* Pd2AuIn2 (#36): DFT (r2SCAN) (remark: metallic, and in good metals electrons carry most of the heat) bulk over shear modulus 4.13, longitudinal sound speed 3.67 km/s, transverse sound speed 1.57 km/s, mean sound speed 1.77 km/s, Debye temperature 201 K, minimum lattice thermal conductivity 0.55 W/(m K)
* Zr5CuPb3 (#193): DFT (r2SCAN) states at Fermi level with spin-orbit coupling 0.68 per eV per atom
* YMg11Ni (#12): DFT (r2SCAN) permittivity at 633 nm (ε1) -15, permittivity at 633 nm (ε2) 23
* La3Mg7Pt4 (#12): DFT (r2SCAN) resistivity times mean free path along worst axis 33.7 ×10⁻¹⁶ Ω m²
* YCo2Rh2B4 (P42mc): DFT (r2SCAN) field gradient Vzz (Y) -4.98 ×10²¹ V/m², field gradient's asymmetry (Y) 0.54, field gradient Vzz (Co) -1.65 ×10²¹ V/m², field gradient's asymmetry (Co) 0.05, quadrupole coupling size (Co) 16.7 MHz, highest NQR line (Co) 3.58 MHz
* LiAt·H2O (#51): r2SCAN+rVV10 formation energy -1.1 eV per atom
* Ba2BiCu2S5 (#12): DFT (r2SCAN) wavelength (dip in reflectance) 690 nm, reflectance (dip in reflectance) 16 %
* WFe5Ir6 (Immm): DFT (r2SCAN) nearest neighbours (Fe–Ir) 2.59 Å, nearest neighbours (W–Ir) 2.67 Å